Compound, Symmetry, Method, Density of states within about 0.2 eV of the Fermi energy [states/eV per atom], Modulus of rigidity (Hill average) [GPa], Young's modulus (Voigt–Reuss–Hill average) [GPa], c11 [GPa], c12 [GPa], c13 [GPa]
Cu2Mg2Ba, "I4/mmm, #139", DFT-PBEsol, 0.555, 17.72, 46.60, 58.82, 32.20, 32.97